WMo (space group Cmmm) / PBEsol / density of states within about 0.2 eV of the Fermi level: 0.547 states/eV per atom / mean Fermi velocity: 7.612 10⁵ m/s
S6Sn2V (space group #164), at p = 2 GPa / LDA (remark: doubtful: the average over energy may be far from the value at the Fermi level itself, and can even change the other way) / density of states within about 0.2 eV of the Fermi level: 0.289 states/eV per atom
Au2Cd3Ni3 (space group #47), +1.6% (001) biaxial strain / PBE (remark: doubtful) / density of states within about 0.2 eV of the Fermi level: 0.421 states/eV per atom
C3Ge2Mo3Sn2 (space group #156) / SCAN / density of states within about 0.2 eV of the Fermi level: 0.471 states/eV per atom
TiNb3CN3 (space group P4/mmm), -1% biaxial strain in the (001) plane / r2SCAN (remark: doubtful: the k-mesh, or the interpolation on it, may be too coarse) / density of states within about 0.2 eV of the Fermi level: 0.454 states/eV per atom
BiH6In (space group #225) / PBEsol / density of states within about 0.2 eV of the Fermi level: 0.114 states/eV per atom
Sn3Ge6Si (space group R3m), +0.5% biaxial strain in the (0001) plane / LDA / density of states within about 0.2 eV of the Fermi level: 0.041 states/eV per atom / energy relative to the unstrained cell: 0.559 meV/atom / mean in-plane stress, positive in tension: 0.686 GPa
NbS2Se2W (space group #156), +2.4% (0001) biaxial strain / r2SCAN / density of states within about 0.2 eV of the Fermi level: 0.479 states/eV per atom
CoFeNi3Pt3 (space group #115) / revPBE / density of states within about 0.2 eV of the Fermi level: 1.245 states/eV per atom / spin polarisation near the Fermi level: -74.45 % / largest spin moment on one atom: 3.204 μB
PdSi (space group Pmmn), on the lattice of NiSi / PBE / density of states within about 0.2 eV of the Fermi level: 0.219 states/eV per atom / mean Fermi velocity: 6.862 10⁵ m/s
AlIn4P2Sb3 (space group #160) / PBE (remark: doubtful) / density of states within about 0.2 eV of the Fermi level: 0.045 states/eV per atom
BaCCo2N (space group #69) / r2SCAN / density of states within about 0.2 eV of the Fermi level: 0.512 states/eV per atom
tantalum (space group #229) / PBE / density of states within about 0.2 eV of the Fermi level: 1.302 states/eV per atom / mean Fermi velocity: 6.114 10⁵ m/s
As2Pd2Sr (space group #139) / rSCAN / density of states within about 0.2 eV of the Fermi level: 0.378 states/eV per atom
manganese aluminum boride MAB phase (space group #65) / PBE (remark: doubtful) / density of states within about 0.2 eV of the Fermi level: 0.507 states/eV per atom
MoN2Nb (space group #164), +2% (0001) biaxial strain / AM05 / density of states within about 0.2 eV of the Fermi level: 0.399 states/eV per atom / mean Fermi velocity: 5.833 10⁵ m/s / energy relative to the unstrained cell: 17.86 meV/atom / mean in-plane stress, positive in tension: 13.10 GPa
TiNbAlC (space group P-6m2) / rev-vdW-DF2 / density of states within about 0.2 eV of the Fermi level: 0.337 states/eV per atom
Co2IrTa (space group #123), shear strain of +2.25% between the [110] and [001] directions / r2SCAN / density of states within about 0.2 eV of the Fermi level: 0.635 states/eV per atom / mean Fermi velocity: 3.400 10⁵ m/s / energy relative to the unstrained cell: 4.073 meV/atom / shear stress: 4.524 GPa
BiInNi2O6 (space group #146) / PBEsol / density of states within about 0.2 eV of the Fermi level: 0.493 states/eV per atom
CInZr2 MAX phase (space group #194), -3% strain applied along the [0001] axis / PBEsol / density of states within about 0.2 eV of the Fermi level: 0.302 states/eV per atom / energy relative to the unstrained cell: 11.13 meV/atom / uniaxial stress, positive in tension: -6.585 GPa
ordered Sn0.125Si0.875 (space group #156), constrained to the GeSi7 lattice / LDA / density of states within about 0.2 eV of the Fermi level: 0.108 states/eV per atom
W2SiC (space group P4/mmm), on the lattice of Ta2SiC / PBE / density of states within about 0.2 eV of the Fermi level: 0.662 states/eV per atom / mean Fermi velocity: 4.759 10⁵ m/s / shear modulus (Hill average): 59.82 GPa / Young's modulus (Hill average): 161.6 GPa / elastic constant C11: 245.5 GPa / elastic constant C12: 193.1 GPa
manganese telluride (space group #194), at p = 4 GPa / revPBE (remark: doubtful) / density of states within about 0.2 eV of the Fermi level: 0.491 states/eV per atom
full-Heusler Co2MnSi, constrained to the Co2MnGa lattice / LDA / density of states within about 0.2 eV of the Fermi level: 0.342 states/eV per atom / mean Fermi velocity: 4.646 10⁵ m/s / spin polarisation near the Fermi level: 75.84 % / shear modulus (Hill average): 108.9 GPa / Young's modulus (Hill average): 281.3 GPa / elastic constant C11: 320.6 GPa
Mo2NbTi (space group #12) / PBEsol / density of states within about 0.2 eV of the Fermi level: 1.089 states/eV per atom / mean Fermi velocity: 4.566 10⁵ m/s / Drude plasma energy (mean over directions): 7.283 eV / resistivity times mean free path, ρλ (mean over directions): 5.414 10⁻¹⁶ Ω m²
GaMn6Sn (space group #187) / SCAN (remark: not the ground state) / density of states within about 0.2 eV of the Fermi level: 0.873 states/eV per atom / spin polarisation near the Fermi level: -0.28 % / largest spin moment on one atom: 3.173 μB
Co2Ni2Cu (space group R-3m) / PBEsol / density of states within about 0.2 eV of the Fermi level: 1.090 states/eV per atom / spin polarisation near the Fermi level: -69.65 % / largest spin moment on one atom: 1.621 μB
BrNaSiSr2 (space group #99) / WC / density of states within about 0.2 eV of the Fermi level: 0.172 states/eV per atom
β-gallium / WC / density of states within about 0.2 eV of the Fermi level: 0.363 states/eV per atom
Br6CoMnTl2 (space group #164), biaxially strained by +2.25% in the (0001) plane, cell otherwise fixed / PBEsol / density of states within about 0.2 eV of the Fermi level: 0.727 states/eV per atom / spin polarisation near the Fermi level: -71.52 % / largest spin moment on one atom: 4.334 μB
Co3Cu3In2Bi2 (space group Pmm2) / r2SCAN / density of states within about 0.2 eV of the Fermi level: 0.417 states/eV per atom / spin polarisation near the Fermi level: -35.73 % / largest spin moment on one atom: 1.554 μB
CNb2O (space group #166) / PBEsol / density of states within about 0.2 eV of the Fermi level: 0.297 states/eV per atom / mean Fermi velocity: 7.260 10⁵ m/s